| Compound | Symmetry | Functional | Remark | Result |
|---|---|---|---|---|
| Mn4Ni7Ge6 | Im-3m | DFT (r2SCAN) | the magnetic order is undecided | magnetic moment per atom 0.00 Bohr magnetons per atom |
| monoclinic AuP$_5$O$_{13}$ | Pc, no. 7 | hybrid DFT (HSE06) | - | calculated energy gap 3.73 eV |